DFT results

PBEsol run on MnFePdNi in P4mm, (110) surface, 3.8 Å film finished: electronic density of states near the Fermi level (within about 0.2 eV) = 0.902 states/eV per atom, spin polarization ratio near the Fermi energy = -47.64 %, largest single-site spin moment (m_max) = 3.763 μ_B
r2SCAN run on LuScNi2Sb2 in R3m, No. 160, neutral Ni-site vacancy (next to 3 Lu, 4 Sb and 1 Sc), 24-atom cell, chemical potentials of the pure elements finished: E_form = 0.75 eV